Simulation summary

clean monoclinic WO3(001), ordered monolayer of the carboxylic acid C12H25NO2 (R-COOH → RCOO* + H*, R = 11-aminoundecyl, H* on a surface anion)
functional: optB88-vdW on rev-vdW-DF2 geometries
remark: this kind of calculation missed its lab check; at one density or more, protons moved, so the layer isn't quite the equation's product
surface density that minimises the energy per molecule, of the two values 1.84 and 3.69: 3.69 molecules/nm²

clean Re(0001) single-crystal surface, ordered monolayer of the amine C4H11N (R-NH2 → RNH2*, R = butyl)
functional: optB88-vdW on rev-vdW-DF2 geometries
remark: this kind of calculation missed its lab check
SAM packing density with the lowest energy per adsorbate (3.81 vs 4.36 vs 5.08): 3.81 molecules/nm²

clean Pt(111) single-crystal surface, ordered monolayer of the phosphonic acid C7H9O3P (R-PO(OH)2 → RPO3H* + ½ H2, R = benzyl)
functional: BEEF-vdW on rev-vdW-DF2 geometries
remark: this kind of calculation missed its lab check; at one density or more, includes a rearrangement of the surface
SAM packing density with the lowest energy per adsorbate (3.75 vs 4.28 vs 5): 3.75 molecules/nm²

clean AlN(10-10), ordered monolayer of the sulfonic acid C6H6O3S (R-SO3H → RSO3* + H*, R = phenyl, H* on a surface anion)
functional: r2SCAN+rVV10 on rev-vdW-DF2 geometries
remark: this kind of calculation missed its lab check
SAM packing density with the lowest energy per adsorbate (2.59 vs 3.24 vs 4.32): 3.24 molecules/nm²

bare Rh(111), ordered monolayer of the phosphonic acid C6H2F5O3P (R-PO(OH)2 → RPO3H* + ½ H2, R = pentafluorophenyl)
functional: BEEF-vdW on rev-vdW-DF2 geometries
remark: this kind of calculation missed its lab check
SAM packing density with the lowest energy per adsorbate (2.68 vs 3.22 vs 4.02): 4.02 molecules/nm²

clean Ir(111) single-crystal surface, ordered monolayer of the alcohol C18H38O (R-OH → RO* + ½ H2, R = octadecyl)
functional: BEEF-vdW on rev-vdW-DF2 geometries
remark: this kind of calculation missed its lab check
SAM packing density with the lowest energy per adsorbate (3.93 vs 4.49 vs 5.24): 5.24 molecules/nm²

bare Al(111), ordered monolayer of the amine C12H27N (R-NH2 → RNH2*, R = dodecyl)
functional: BEEF-vdW on rev-vdW-DF2 geometries
remark: this kind of calculation missed its lab check
SAM packing density with the lowest energy per adsorbate (3.63 vs 4.15 vs 4.84): 3.63 molecules/nm²

clean Ta(110) single-crystal surface, ordered monolayer of the alkyne C10H18 (R-C≡CH → RCC* + ½ H2, R = octyl)
functional: optB88-vdW on rev-vdW-DF2 geometries
remark: this kind of calculation missed its lab check
SAM packing density with the lowest energy per adsorbate (3.72 vs 4.35 vs 5.21): 3.72 molecules/nm²